Calculated properties

When HfNBr (space group Pmmn) is calculated with DFT (r2SCAN), the electronic permittivity by r2SCAN is 4.92. When ordered Mg$_{0.5}$Zn$_{0.5}$O (space group R$\bar{3}$m) is calculated with DFT (r2SCAN), the electronic permittivity by r2SCAN is 3.69. We ran DFT (r2SCAN) on farringtonite Mg3(PO4)2 (space group P21/c) and found that its electronic permittivity by r2SCAN is 2.39. When rocksalt zinc monosulfide is calculated with DFT (r2SCAN), the electronic permittivity by r2SCAN is 8.61. In the lab, ZnS (zincblende, F-43m) shows an electronic permittivity of 5.07. We ran DFT (r2SCAN) on silver tetrathioarsenate (space group Pmn2$_{1}$) and found that its electronic permittivity by r2SCAN is 7.47. We ran DFT (r2SCAN) on K$_{4}$Mo$_{3}$O$_{10}$(OH)$_{2}$ (space group P1) and found that its electronic permittivity by r2SCAN is 2.63. When AlSi$_{38}$BC$_{38}$N$_{2}$ (space group Pm) is calculated with DFT (r2SCAN), the electronic permittivity by r2SCAN is 6.53. When Cs$_{3}$(HF$_{2}$)$_{2}$I (space group Amm2) is calculated with DFT (r2SCAN), the electronic permittivity by r2SCAN is 2.50. When Tl$_{2}$Sn$_{3}$O$_{7}$ (space group P$\bar{1}$) is calculated with DFT (r2SCAN), the electronic permittivity by r2SCAN is 4.08. When Y2ScO3Br3 (space group C2/m) is calculated with DFT (r2SCAN), the electronic permittivity by r2SCAN is 3.89. We ran DFT (r2SCAN) on InAlSiSe4 (space group I222) and found that its electronic permittivity by r2SCAN is 5.67. When SbB$_{3}$O$_{6}$ (space group C2) is calculated with DFT (r2SCAN), the electronic permittivity by r2SCAN is 3.25. We ran DFT (r2SCAN) on ordered Cs$_{0.75}$Rb$_{0.25}$H (space group Im$\bar{3}$m) and found that its electronic permittivity by r2SCAN is 3.35. When LiAlGeSe4 (space group I222) is calculated with DFT (r2SCAN), the electronic permittivity by r2SCAN is 5.40. We ran DFT (r2SCAN) on high-temperature monoclinic bismuth orthophosphate and found that its electronic permittivity by r2SCAN is 3.79. When Cu$_{2}$MgGeO$_{4}$ (space group C2/c) is calculated with DFT (r2SCAN), the electronic permittivity by r2SCAN is 5.25. We ran DFT (r2SCAN) on CsICl2 (space group R-3m) and found that its electronic permittivity by r2SCAN is 3.36. When lithium zinc vanadate (space group R$\bar{3}$) is calculated with DFT (r2SCAN), the electronic permittivity by r2SCAN is 3.33. We ran DFT (r2SCAN) on zinc molybdenum oxide (space group P2/c) and found that its electronic permittivity by r2SCAN is 5.46. When barium fluorohydride (space group Pnma) is calculated with DFT (r2SCAN), the electronic permittivity by r2SCAN is 3.11. When Cs$_{2}$NaInF$_{6}$ (space group Fm$\bar{3}$m) is calculated with DFT (r2SCAN), the electronic permittivity by r2SCAN is 2.27. When scheelite-type zirconium orthogermanate is calculated with DFT (r2SCAN), the electronic permittivity by r2SCAN is 4.53. We ran DFT (r2SCAN) on bismuth thiochloride (space group P2$_{1}$/m) and found that its electronic permittivity by r2SCAN is 7.16. We ran DFT (r2SCAN) on PbCdBr3 (space group R-3) and found that its electronic permittivity by r2SCAN is 4.96. When BaBr2·2H2O (space group I4mm) is calculated with DFT (r2SCAN), the electronic permittivity by r2SCAN is 2.78. When potassium tin trichloride (space group Cmc2$_{1}$) is calculated with DFT (r2SCAN), the electronic permittivity by r2SCAN is 3.39. When LiCuO$_{2}$ (space group C2/m) is calculated with DFT (r2SCAN), the electronic permittivity by r2SCAN is 6.62. We ran DFT (r2SCAN) on Cs3BrCl2 (space group P4/mmm) and found that its electronic permittivity by r2SCAN is 2.83. We ran DFT (r2SCAN) on Au$_{3}$NbTe$_{4}$ (space group P$\bar{4}$3m) and found that its electronic permittivity by r2SCAN is 10.21. When AgCdInS$_{3}$ (space group P1) is calculated with DFT (r2SCAN), the electronic permittivity by r2SCAN is 6.33. We ran DFT (r2SCAN) on AgBiSCl$_{2}$ (space group Cmcm) and found that its electronic permittivity by r2SCAN is 6.58. When KVTeO$_{5}$ (space group P$\bar{1}$) is calculated with DFT (r2SCAN), the electronic permittivity by r2SCAN is 3.30.